Simulation summary

| compound | space group | functional | result |
|---|---|---|---|
| AgHgTeBr | Pbam | r2SCAN+rVV10 | ρ 7.05 g cm⁻³; decomposition energy (negative if stable) 25 meV per atom; cohesive energy E_c 2.29 eV atom⁻¹ |
| CaPt2Si2 | I4/mmm | DFT-r2SCAN | width of the photon-energy range with indefinite permittivity 0.00 eV; CIELAB chroma 20; perceptual lightness L* 80; red–green coordinate a* -1; b* 20; lowest plasma energy ħω_p over all polarisations 4.92 eV |
| Sr6Si2NH | R-3 | DFT-HSE06 | theoretical bandgap 1.03 eV |
| NaPdSn | Pnma | r2SCAN, for the best-conducting or the mean polarisation | lowest plasmon excitation energy (polarization-averaged or polarized along the best-conducting direction) 10.86 eV |